BEEF-vdW predicts that HfZrVTe6 in Cm, monoclinic has a theoretical electronic band gap of 0.0 eV. GAM predicts that CsAs4N3O6 in P6/mmm (+3.6% shear strain between [1-100] and [11-20]) has a theoretical electronic band gap of 2.3 eV. PBEsol gives WMo2TaO8 in P2/m, monoclinic (+3.38% [100]/[001] shear strain) a theoretical electronic band gap of 0.0 eV. PBEsol predicts that CoIrGe2 in P2_1, monoclinic (under uniaxial strain of +1.6% in the [001] direction, other dimensions fixed) has a theoretical electronic band gap of 0.0 eV. LDA gives Zr4AlIn in Pm, monoclinic a theoretical electronic band gap of 0.0 eV. HSE06 predicts that Pt6CdAl in P4/mmm (on the lattice of Pt6InAl) has a theoretical electronic band gap of 0.0 eV. SOGGA predicts that Hg2Cd3Te5 in R3m, rhombohedral has a theoretical electronic band gap of 0.0 eV. In experiments on ZrSiO4 (phase not stated), the band gap is 6.5 eV (approximate). MGGAC gives reidite (ZrSiO4) in I41/a a theoretical electronic band gap of 5.0 eV.